Simulation summary

amorphous In-Ga-Zn oxide (In:Ga:Zn = 2:3:1), O atom (bonded to 2 Ga; 3.45 Å from the defect) at an O vacancy holding one H (charge -1; as H on metal; the missing O was bonded to 1 In, 2 Ga and 1 Zn; nearest metals Zn at 1.5 Å, Ga at 1.8 Å, Ga at 2.1 Å, Zn at 2.6 Å and In at 3.6 Å)
functional: r2SCAN meta-GGA
remark: such values missed their lab check; a learned potential made the glass; metals trap two of the electrons, and in HSE06 such forms are almost never as stable as charge +1
¹⁷O quadrupolar coupling constant C_Q: -5.12 MHz
ηQ: 0.87

amorphous InGaZnO4 with a low mass density of 5.24 g cm⁻³, O atom (bonded to 1 In, 1 Ga and 1 Zn; 3.32 Å from the defect) at an O vacancy (charge +2; the missing O was bonded to 1 In, 1 Ga and 1 Zn; nearest metals In at 2.2 Å, Zn at 2.7 Å, Ga at 2.8 Å, Zn at 3.0 Å and Zn at 3.2 Å)
functional: LAK on r2SCAN geometries
remark: such values missed their lab check; a learned potential made the glass
¹⁷O quadrupolar coupling constant C_Q: 4.28 MHz

amorphous In-Ga-Zn-O (In:Ga:Zn = 5:1:6), O atom (bonded to 1 In, 1 Ga and 2 Zn; 3.21 Å from the defect) at an O vacancy (charge 0; the missing O was bonded to 1 In, 1 Ga and 2 Zn; nearest metals Ga at 1.5 Å, In at 2.0 Å, Zn at 2.1 Å, Zn at 2.8 Å and Zn at 2.9 Å)
functional: LAK on r2SCAN geometries
remark: such values missed their lab check; a learned potential made the glass
¹⁷O quadrupolar coupling constant C_Q: -2.87 MHz

a-In-Zn-O (cation ratio In:Zn = 1:5), O atom (bonded to 1 In and 3 Zn; 3.15 Å from the defect) at interstitial H (charge +1; as a hydroxyl; nearest metals Zn at 2.5 Å, Zn at 2.5 Å, Zn at 2.6 Å, Zn at 2.7 Å and Zn at 2.8 Å)
functional: r2SCAN meta-GGA
remark: such values missed their lab check; a learned potential made the glass; includes a lasting rearrangement of the glass
¹⁷O quadrupolar coupling constant C_Q: 2.48 MHz
ηQ: 0.26

amorphous In-Ga-Zn oxide (In:Ga:Zn = 1:3:2), O atom (bonded to 1 In and 2 Ga; 3.33 Å from the defect) at interstitial H (charge -1; as H on metal; nearest metals In at 1.8 Å, Ga at 2.7 Å, Ga at 2.7 Å, Zn at 2.8 Å and Zn at 2.9 Å)
functional: HSE06 on r2SCAN geometries
remark: such values missed their lab check; a learned potential made the glass; usually not the lowest form at this charge
¹⁷O quadrupolar coupling constant C_Q: 4.92 MHz

amorphous In-Ga oxide (In:Ga = 3:1), O atom (bonded to 3 In; 2.95 Å from the defect) at an O vacancy (charge +2; the missing O was bonded to 2 In and 1 Ga; nearest metals In at 2.1 Å, Ga at 2.4 Å, In at 2.8 Å, In at 3.1 Å and In at 3.5 Å)
functional: r2SCAN meta-GGA
remark: such values missed their lab check; a learned potential made the glass; includes a lasting rearrangement of the glass
¹⁷O quadrupolar coupling constant C_Q: 6.13 MHz
ηQ: 0.30

amorphous In-Ga-Zn-O (In:Ga:Zn = 1:1:4), O atom (bonded to 1 Ga and 3 Zn at 1.87 to 2.01 Å), defect-free quenched configuration #1
functional: r2SCAN with semicore states
remark: such values missed their lab check; a learned potential made the glass
¹⁷O quadrupolar coupling constant C_Q: 2.43 MHz

amorphous In-Ga-Zn-O (In:Ga:Zn = 3:1:2), O atom (bonded to 2 In and 2 Zn; 2.52 Å from the defect) at an O vacancy (charge +2; the missing O was bonded to 3 In and 1 Zn; nearest metals In at 2.4 Å, In at 2.5 Å, In at 2.6 Å, Zn at 2.8 Å and In at 3.5 Å)
functional: r2SCAN meta-GGA
remark: such values missed their lab check; a learned potential made the glass
¹⁷O quadrupolar coupling constant C_Q: -2.45 MHz
ηQ: 0.35

amorphous In-Ga-Zn-O (In:Ga:Zn = 4:1:1), O atom (bonded to 3 In and 1 Ga; 2.64 Å from the defect) at an O vacancy holding one H (charge +1; as H on metal; the missing O was bonded to 2 In and 2 Ga; nearest metals Ga at 1.8 Å, Ga at 2.0 Å, In at 2.3 Å, In at 2.4 Å and Ga at 3.4 Å)
functional: LAK on r2SCAN geometries
remark: such values missed their lab check; a learned potential made the glass
¹⁷O quadrupolar coupling constant C_Q: 3.11 MHz

a-Ga-Zn-O (cation ratio Ga:Zn = 1:2), O atom (neighbours Ga at 1.86 Å (which has 4 O), Zn at 2.01 Å (4 O), Zn at 2.01 Å (4 O), Zn at 2.18 Å (4 O); 2.73 Å from the defect) at an O vacancy (charge +2; the missing O was bonded to 4 Zn; nearest metals Zn at 2.1 Å, Zn at 2.4 Å, Zn at 2.5 Å, Zn at 2.9 Å and Ga at 3.0 Å)
functional: HSE06 on r2SCAN geometries
remark: such values missed their lab check; a learned potential made the glass; includes a lasting rearrangement of the glass; the sign means little, as η is near 1
¹⁷O quadrupolar coupling constant C_Q: 2.76 MHz
ηQ: 0.97

amorphous In-Ga-Zn-O (In:Ga:Zn = 1:4:1), O atom (bonded to 1 In and 2 Ga; 3.27 Å from the defect) at an O vacancy holding two H (charge +2; as one H on metal and a hydroxyl; the missing O was bonded to 1 In and 2 Ga; nearest metals Ga at 1.6 Å, Ga at 2.0 Å, In at 2.6 Å, Ga at 3.2 Å and Ga at 3.3 Å)
functional: LAK on r2SCAN geometries
remark: such values missed their lab check; a learned potential made the glass
¹⁷O quadrupolar coupling constant C_Q: 4.59 MHz

amorphous In-Ga-Zn-O (In:Ga:Zn = 2:2:1), O atom (bonded to 2 In and 1 Ga at 1.85 to 2.24 Å), defect-free quenched configuration #1
functional: r2SCAN with semicore states
remark: such values missed their lab check; a learned potential made the glass
¹⁷O quadrupolar coupling constant C_Q: 4.91 MHz

amorphous Ga2O3, O atom (bonded to 3 Ga; 2.00 Å from the defect) at interstitial H (charge -1; as a hydroxyl; nearest metals Ga at 2.6 Å, Ga at 2.6 Å, Ga at 2.8 Å, Ga at 2.9 Å and Ga at 3.1 Å)
functional: r2SCAN meta-GGA
remark: such values missed their lab check; a learned potential made the glass; metals trap two of the electrons, and in HSE06 such forms are almost never as stable as charge +1; includes a lasting rearrangement of the glass
¹⁷O quadrupolar coupling constant C_Q: 3.56 MHz
ηQ: 0.20

amorphous In-Ga-Zn-O (In:Ga:Zn = 2:1:1), O atom (bonded to 1 In, 1 Ga and 1 Zn; 3.20 Å from the defect) at interstitial H (charge -1; as H on metal; nearest metals Ga at 1.6 Å, In at 2.1 Å, Ga at 2.9 Å, Ga at 3.3 Å and Ga at 3.7 Å)
functional: LAK on r2SCAN geometries
remark: such values missed their lab check; a learned potential made the glass; usually not the lowest form at this charge; includes a lasting rearrangement of the glass
¹⁷O quadrupolar coupling constant C_Q: 4.42 MHz

a-In-Zn-O (cation ratio In:Zn = 5:1), O atom (bonded to 1 In and 2 Zn; 2.85 Å from the defect) at interstitial H (charge -1; as H on metal; nearest metals In at 1.9 Å, In at 2.3 Å, Zn at 2.6 Å, Zn at 2.9 Å and In at 3.2 Å)
functional: HSE06 on r2SCAN geometries
remark: such values missed their lab check; a learned potential made the glass; usually not the lowest form at this charge
¹⁷O quadrupolar coupling constant C_Q: 4.98 MHz

amorphous In-Ga-Zn-O (In:Ga:Zn = 1:1:2), O atom (neighbours Zn at 1.96 Å (which has 4 O), In at 2.05 Å (4 O), In at 2.14 Å (5 O); 2.45 Å from the defect) at an O vacancy (charge +2; the missing O was bonded to 2 In and 1 Ga; nearest metals In at 2.2 Å, Ga at 2.5 Å, In at 2.5 Å, Zn at 3.4 Å and In at 3.9 Å)
functional: LAK on r2SCAN geometries
remark: such values missed their lab check; a learned potential made the glass; includes a lasting rearrangement of the glass
¹⁷O quadrupolar coupling constant C_Q: 4.71 MHz
ηQ: 0.64

amorphous In-Ga-Zn-O (In:Ga:Zn = 3:1:1), O atom (bonded to 3 In; 3.35 Å from the defect) at interstitial H (charge -1; as H on metal; nearest metals In at 2.0 Å, In at 2.0 Å, In at 2.8 Å, In at 2.9 Å and In at 3.0 Å)
functional: LAK on r2SCAN geometries
remark: such values missed their lab check; a learned potential made the glass; usually not the lowest form at this charge; includes a lasting rearrangement of the glass
¹⁷O quadrupolar coupling constant C_Q: 4.85 MHz

amorphous In-Ga-Zn-O (In:Ga:Zn = 4:2:3), O atom (bonded to 1 In, 1 Ga and 2 Zn; 3.48 Å from the defect) at interstitial H (charge -1; as a hydroxyl; nearest metals In at 2.3 Å, Zn at 2.5 Å, In at 2.6 Å, Zn at 2.8 Å and In at 2.9 Å)
functional: LAK on r2SCAN geometries
remark: such values missed their lab check; a learned potential made the glass; metals trap two of the electrons, and in HSE06 such forms are almost never as stable as charge +1; includes a lasting rearrangement of the glass
¹⁷O quadrupolar coupling constant C_Q: -2.00 MHz

amorphous In-Ga-Zn-O (In:Ga:Zn = 1:2:1), O atom (bonded to 1 In, 2 Ga and 1 Zn at 1.85 to 2.19 Å), defect-free quenched configuration #2
functional: r2SCAN with semicore states
remark: such values missed their lab check; a learned potential made the glass; the sign means little, as η is near 1
¹⁷O quadrupolar coupling constant C_Q: 3.01 MHz

amorphous In-Ga oxide (In:Ga = 1:5), O atom (bonded to 3 Ga; 3.42 Å from the defect) at interstitial H (charge -1; as a hydroxyl; nearest metals Ga at 2.6 Å, Ga at 2.6 Å, Ga at 2.7 Å, Ga at 2.8 Å and Ga at 2.8 Å)
functional: LAK on r2SCAN geometries
remark: such values missed their lab check; a learned potential made the glass; metals trap two of the electrons, and in HSE06 such forms are almost never as stable as charge +1; includes a lasting rearrangement of the glass
¹⁷O quadrupolar coupling constant C_Q: 4.31 MHz

amorphous In-Zn oxide (In:Zn = 1:1), O atom (bonded to 1 In and 3 Zn; 2.85 Å from the defect) at interstitial H (charge -1; as H on metal; nearest metals Zn at 1.6 Å, In at 1.9 Å, Zn at 2.4 Å, Zn at 2.7 Å and In at 2.8 Å)
functional: r2SCAN meta-GGA
remark: such values missed their lab check; a learned potential made the glass; usually not the lowest form at this charge
¹⁷O quadrupolar coupling constant C_Q: 2.57 MHz
ηQ: 0.63

amorphous In-Ga-Zn-O (In:Ga:Zn = 1:3:6), O atom (bonded to 2 In and 2 Zn at 1.95 to 2.22 Å), defect-free quenched configuration #4
functional: HSE06 on r2SCAN geometries
remark: such values missed their lab check; a learned potential made the glass
¹⁷O quadrupolar coupling constant C_Q: 2.10 MHz

amorphous In-Ga-Zn-O (In:Ga:Zn = 10:1:1), O atom (bonded to 4 In; 2.65 Å from the defect) at an O vacancy holding one H (charge +1; as H on metal; the missing O was bonded to 3 In; nearest metals In at 1.9 Å, In at 2.2 Å, In at 2.8 Å, In at 3.3 Å and In at 3.6 Å)
functional: LAK on r2SCAN geometries
remark: such values missed their lab check; a learned potential made the glass
¹⁷O quadrupolar coupling constant C_Q: 2.20 MHz